DFT results

When cubic Mn$_4$N (P-43m) is calculated with DFT (LDA) (remark: doubtful), the DOS near E$_F$ (about ±0.2 eV) is 1.304 states/eV per atom. We ran DFT (r2SCAN) on B2 IrAl (Pm-3m) (at 4 GPa) (remark: doubtful) and found that its DOS near E$_F$ (about ±0.2 eV) is 0.198 states/eV per atom. When In2NP (P3m1) (+1.6% biaxial strain in the (10-10) plane) is calculated with revTPSS, the DOS near E$_F$ (about ±0.2 eV) is 0.119 states/eV per atom. We ran WC on Al2PSb (P4/mmm) and found that its DOS near E$_F$ (about ±0.2 eV) is 0.512 states/eV per atom. We ran DFT (PBEsol) on MoPt2-type CrNi2 (Immm) and found that its DOS near E$_F$ (about ±0.2 eV) is 0.941 states/eV per atom and its avg. Fermi velocity v$_F$ is 2.822 10⁵ m/s. When rhombohedral Mo$_2$N (R-3m) (under +1.12% shear between [0001] and [1-100]) is calculated with RPBE, the DOS near E$_F$ (about ±0.2 eV) is 0.564 states/eV per atom and the avg. Fermi velocity v$_F$ is 4.113 10⁵ m/s. We ran DFT (PBEsol) on Au (Fm-3m) and found that its DOS near E$_F$ (about ±0.2 eV) is 0.286 states/eV per atom, its avg. Fermi velocity v$_F$ is 13.34 10⁵ m/s, its G$_H$ is 25.35 GPa, its VRH-averaged elastic modulus E is 72.52 GPa, its C11 is 192.7 GPa and its C12 is 164.7 GPa. In the lab, it shows a shear modulus of 28 GPa (fcc, polycrystal), a Young's modulus of 80 GPa (fcc, 293 K), a C11 of 192.3 GPa (single crystal, 300 K, adiabatic) and a C12 of 157 GPa (fcc). We ran DFT (PBEsol) on TiNbRu4IrAl3 (Amm2) and found that its DOS near E$_F$ (about ±0.2 eV) is 0.390 states/eV per atom. When θ-Ni$_2$Si (P6$_3$/mmc) (under 10 GPa pressure) is calculated with DFT (PBE) (remark: doubtful: the average over energy may be far from the value at the Fermi level itself, and can even change the other way), the DOS near E$_F$ (about ±0.2 eV) is 0.549 states/eV per atom. We ran DFT (PBEsol) on face-centered cubic Sc and found that its DOS near E$_F$ (about ±0.2 eV) is 1.840 states/eV per atom, its avg. Fermi velocity v$_F$ is 2.701 10⁵ m/s and its energy with respect to the hexagonal close-packed structure is 44.80 meV/atom. When InAl3Sb4 (Pmm2) (on the lattice of GaAl3Sb4) is calculated with DFT (LDA), the DOS near E$_F$ (about ±0.2 eV) is 0.578 states/eV per atom. We ran DFT (PBE) on monoclinic HfTaSiGe (Pm) and found that its DOS near E$_F$ (about ±0.2 eV) is 0.498 states/eV per atom.